Computed values

With DFT-r2SCAN, we obtain for a pair made of germanium-site silicon and the germanium vacancy (Si_Ge–V_Ge) in rutile GeO2 [P42/mnm, #136] (remark: the host may rearrange around Si_Ge–v_Ge(0); Si_Ge–v_Ge can rearrange into a lower defect) a (0/-2) transition level above the valence band of 0.52 eV.
Calculations on hafnium-site niobium (Nb_Hf) in Ca3HfZr2N6 [C2/m, #12] with DFT-HSE06 yield a (+1/0) donor level above the valence band of 1.41 eV and a (+1/0) donor level below the conduction band of 0.00 eV.
Calculations on Al on Si's site in Ag6SiO4(SeO4) [I41/amd] with r²SCAN with HSE06 band edges yield a (0/-1) acceptor level above the valence band of 0.19 eV and a (0/-1) acceptor level below the conduction band of 0.62 eV.
Calculations on S on Zn's site in 8H-ZnS [P63mc] (site 2b at 1/3 2/3 0.75, in the growth that favours it most) with r²SCAN with HSE06 band edges yield a formation energy at the VBM for charge state +2 of 1.31 eV, a formation energy at the VBM for charge state +1 of 1.62 eV, a formation energy at the VBM for charge state 0 of 2.37 eV, a formation energy at the VBM for charge state -1 of 4.36 eV and a formation energy at the VBM for charge state -2 of 6.51 eV.
Calculations on O vacancy in bridgmanite (MgSiO3) [Pnma] (site 8d at 0.2 0.55 0.7) with r²SCAN with HSE06 band edges yield an emission FWHM at 300 K for hole capture in charge state +1 of 0.91 eV.
With DFT-r2SCAN, we obtain for a (100) slab of CaPtSi3 [I4mm, #107] (outermost layer CaPtSi3, subsurface CaPtSi3) an outward displacement of the outermost Ca atoms relative to the slab centre of -0.13 Å and an outward displacement of the outermost Pt atoms relative to the slab centre of -0.17 Å.
With DFT-HSE06, we obtain for a gallium antisite on the scandium site (Ga_Sc) in Sc3Ga5O12 [Ia-3d, #230] a (+4/+2) transition level above the valence band of 0.47 eV, a (+4/+2) transition level below the conduction band of 4.97 eV, a (+2/0) transition level above the valence band of 0.98 eV, a (+2/0) transition level below the conduction band of 4.46 eV, a (0/-2) transition level above the valence band of 4.49 eV and a (0/-2) transition level below the conduction band of 0.95 eV.
With r²SCAN+rVV10, we obtain for a (001) slab of SbAsTe3 [C2/m, #12] (outermost layer As, subsurface Te) an energy of the lowest unoccupied surface state below the CBM of 0.14 eV and a mean tensile surface stress (τ11 + τ22)/2 of -0.1 N/m.